RhLaMgSi2 (space group No. 22)
functional: HSE03
DOS near E_F (about ±0.4 eV): 0.378 states/eV per atom

Ni3Fr2Te4 (110) surface (space group No. 69), 5.7 Å film
functional: HISS
remark: doubtful: it includes the strain energy of another functional's geometry
γ_surf: 0.6 J m-2

MgLa2IrO6, (010) film, about 8 Å thick
functional: DFT-PBEsol
remark: doubtful
DOS near E_F (about ±0.2 eV): 0.368 states/eV per atom
spin polarisation near the Fermi level: -69.19 %

TiMgN2 (10-10) surface (space group No. 166), 6.1 Å film
functional: r2SCAN+D3(BJ)
vacuum work function: 4.3 eV

Ag3Cu2 (space group P4mm), (110) surface, 4.0 Å film
functional: DFT (LDA)
remark: doubtful: it includes the strain energy of another functional's geometry
γ_surf: 1.4 J m-2

TaMo7 (space group P4/mmm), neutral Mo vacancy (site 3 of 4), 32-atom cell
functional: DFT (r2SCAN)
DOS near E_F (about ±0.4 eV): 0.597 states/eV per atom

chalcopyrite ZnGeP2 (space group No. 122), Nb on the Ge site (NbGe), 1 in 8
functional: DFT (r2SCAN)
total magnetization of the cell: 1 μB
largest atomic spin magnetic moment: 0.568 μB

MoZr2Si2 (space group No. 127)
functional: DFT-PBEsol
theoretical energy band gap: 0.0 eV